DFT results

| Compound | Symmetry | Case | Method | Remark | Result | experimental value |
|---|---|---|---|---|---|---|
| rock-salt yttrium nitride | Fm-3m | Pt_Y center, 1 in 16 | TASK | doubtful | net spin moment of the cell 0.478 μB; largest spin moment on one atom 0.284 μB | - |
| indium oxide(11-20) slab | R-3 | 8.3 Å film | hybrid DFT (HSE06) | - | ionization potential 7.62 eV | In2O3 (Ia-3): ionisation energy = 8.15 eV |
| YRhZn4 | F-43m | Hf_Y center, 1 in 4 | hybrid DFT (HSE06) | doubtful | net spin moment of the cell 0.250 μB; largest spin moment on one atom 0.052 μB | - |
| InWO4F | C2/m | N substituting for O (site 1 of 3), 1 in 16 | DFT (r2SCAN) | - | net spin moment of the cell 1 μB; largest spin moment on one atom 0.636 μB | - |
| ThNAt | P4/nmm | - | PET-MAD-S 1.6+D3(BJ) (machine-learned potential) | - | bulk modulus 35 GPa | - |
| CdHg6SeTe6 | Imm2 | - | DFT (r2SCAN) | - | bulk modulus 41 GPa | - |
| ordered AlP0.6As0.4 | - | (010)-oriented film, about 8 Å thick ({110} on the underlying cubic axes) | hybrid DFT (HSE06) | - | theoretical smallest direct gap 2.147 eV | - |
| MnPd14Ag | P4/mmm | Ag_Pd[0] center (site 2 of 5), 32-atom cell | MS-PBEl | - | density of states within about 0.4 eV of the Fermi level 1.099 states/eV per atom; spin polarisation near the Fermi level -9.89 %; net spin moment of the cell 15.47 μB; largest spin moment on one atom 4.157 μB | - |
| BaCd(110) slab | Pm-3m | 5.9 Å film | DFT (PBEsol) | - | density of states within about 0.2 eV of the Fermi level 1.255 states/eV per atom | - |
| aluminum diboride | P6/mmm | Mo_Al center, 1 in 24 | DFT (PBEsol) | doubtful | substitution energy -1.02 eV | - |
| BaPt4Al4 | - | (101) film, about 8 Å thick (on the ordered crystal's own axes) | DFT (PBEsol) | - | lattice constant a 6.590 Å; lattice constant b 6.590 Å; mean distance to the nearest neighbour 2.509 Å; height between the outermost atoms 7.002 Å | - |
| Ba2F2BrI | P4mm | S_Br center, 1 in 4 | DFT (PBEsol) | doubtful: two programs disagree under PBEsol | largest spin moment on one atom 0.784 μB | - |
| AgSbS2 | P4mm | (100) surface, 11.0 Å film | DFT (r2SCAN) | - | electron affinity 4.01 eV | - |
| ZrCo2Ni4 | I4/mmm | (101) surface, 7.3 Å film | PET-OMat-S (machine-learned potential) | - | surface energy 2.23 J/m² | - |
| In4GaP4As | I-4m2 | - | DFT (PBEsol) | - | energy of formation -0.22 eV per atom | - |
| wolframite-type ScTaO4 | P2/c | Ag substituting for Sc, 1 in 4 | r2SCAN+D3(BJ) | - | net spin moment of the cell 2 μB; largest spin moment on one atom 0.816 μB | - |